DFT results

chlorinated m-HfO2(-111) with 2.3 terminal and 6.9 bridging Cl per nm², etch step *HfCl3 + HF(g) → *HfCl3-F + H (on 1 O) (HF splitting its H-F bond), 1.31 nm² surface cell by r2SCAN+rVV10 (remark: includes the strain of a crowded layer) → Hf-F separation at the saddle point (bond formed in the reaction) 2.18 angstrom, F-H separation at the saddle point (bond broken in the reaction) 1.25 angstrom, minimum possible magnitude of the TS imaginary frequency 668 cm⁻¹
α-cristobalite SiO2(101) slab terminated by 4.9 single Si–OH groups per nm² of surface, etch step (*O)2HfF2 + HF(g) → (*O)HfF3 + *OH (HF breaking the Hf-O back bond; once the site has reacted with 1 HF; Hf in place of the reacting Si atom; the site also has a dative bond to *OH), 1.63 nm² surface cell by r2SCAN+rVV10 (remark: the saddle covers only part of the step) → Hf-F distance at the transition state (a bond that the reaction forms) 2.19 Å, O-H distance at the transition state (a bond that the reaction forms) 1.28 Å, scissile F–H bond length in the transition structure 1.11 angstrom, scissile Hf–O bond length in the transition structure 2.11 angstrom, lower bound on the magnitude of the TS imaginary frequency 345 cm⁻¹